{"compound": "bare Mo(110) slab", "system": "surface Mo atom (bonded to 10 Mo, and to Cl of the adsorbate; level with the adsorbate-free surface's top heavy atom; one of 10 alike) beside reacted WCl6 (split into Cl2W (on Mo) and 4 × Cl (on Mo)), coverage 0.89 per nm²", "method": "r2SCAN on r2SCAN+rVV10 geometries", "remark": "other products may be lower", "Bader charge of Mo (ground state) [e]": 0.20, "Bader charge of Mo (with the core hole, counting its charge) [e]": -0.24, "range of the initial-state Mo 3d5/2 shifts over the like atoms (highest less lowest) [eV]": 0.15}